Task: estimate the HSE06 ΔSCF on r2SCAN+rVV10 geometries result for a Mg atom (in C5H5Mg; bonded to 5 C, and to 3 O of the surface) of the adsorbed product of the step O-H* + MgCp2 → O-Mg(C5H5)* + CpH on HfO2(001) (monoclinic, hydroxylated, bridging OH at 7.6 nm⁻²) (coverage 0.95 per nm²) (remark: not checked against measurements; the product may have lower forms).
Answer: core-level Mg 2p3/2 binding-energy shift (relative to Mg bonded to 10 C in gaseous MgCp2) -1.62 eV